With r2SCAN meta-GGA, we obtain for Ag2Te4O11 in P-1, #2 a calculated band gap of 1.9 eV. Calculations on strontium oxyorthosilicate in I4/mcm, #140 with HSE06 hybrid DFT yield a calculated band gap of 5.6 eV. With DD-RSH-CAM with spin-orbit coupling, we obtain for ScBi3O6 in Ia-3, #206 a calculated band gap of 3.4 eV. With DD-RSH-CAM with spin-orbit coupling, we obtain for Be2ZnS3 in Fdd2, #43 a calculated band gap of 4.7 eV. With GW (G0W0 from HSE06), we obtain for SnAu2O3 in P2_12_12_1, #19 (start: HSE06) a calculated band gap of 1.3 eV. Calculations on CdSnSbAs in Cc with HSE06 hybrid DFT yield a calculated band gap of 0.2 eV. Calculations on TaCsSBr4 in C2, #5 with HSE06+D3 yield a calculated band gap of 3.0 eV. Calculations on BiCs10AsS8Cl4 in Imm2, #44 with DD-r2SCANH with spin-orbit coupling yield a calculated band gap of 4.0 eV. Calculations on Ga2Pt3K in P6/mmm, #191 with r2SCAN meta-GGA yield a calculated band gap of 0.0 eV. With r2SCAN meta-GGA, we obtain for TaIrO4 in I4_1md, #109 a calculated band gap of 1.4 eV. Calculations on rubidium hexafluoroarsenate(V) in R-3, #148 with r2SCAN+rVV10 yield a calculated band gap of 6.7 eV. Calculations on Ga2Sr3As4 in C2/c, #15 with G0W0 with spin-orbit coupling yield a calculated band gap of 1.6 eV.